{"compound": "GeNNi₂Sr₂", "space_group": "Immm, #71", "method": "PBEsol", "remark": "the magnetic order is undecided", "maximum on-site magnetic moment [μB]": 0.11, "magnetisation μ_0M [T]": 0.04, "spin polarization ratio at the Fermi energy (absolute value) [%]": 2, "FM stabilisation energy against the most favourable competing order [meV per magnetic atom]": 2}
{"compound": "K2VAsO5", "space_group": "Pm", "system": "start: HSE06", "method": "derived from G0W0@HSE06", "one-shot GW bandgap correction ΔE_g on top of HSE06 [eV]": 1.57}
{"compound": "BaCaPb", "space_group": "Pnma, #62", "method": "r²SCAN", "E_form [eV/atom]": -0.78}
{"compound": "Er₃Rh₅Zn₂", "space_group": "R-3m, #166", "method": "r²SCAN", "remark": "4f moments left out", "magnetic moment [μB per atom]": 0.00}
{"compound": "AgAlSc₂", "space_group": "Fm-3m, #225", "method": "PBE", "theoretical density [g/cc]": 4.62, "decomposition energy (negative if stable) [meV/atom]": 6, "cohesive energy E_c [eV/atom]": 3.91, "density of states at the Fermi energy [per eV per atom]": 0.74}
{"compound": "H₁₁Mg₂Rh₅", "space_group": "I-4m2, #119", "method": "r²SCAN", "E_form [eV/atom]": -0.14}
{"compound": "RaVHO2", "space_group": "Cmcm", "method": "r²SCAN+U+rVV10", "E_form [eV/atom]": -2.09}
{"compound": "CS₃U₅", "space_group": "P6₃/mcm, #193", "method": "r²SCAN", "average volume per atom [Å³/atom]": 19.4}